First-principles data

* trineptunium octoxide [No. 65]: r2SCAN+U hull distance 42 meV/atom, ρ 8.40 g cm⁻³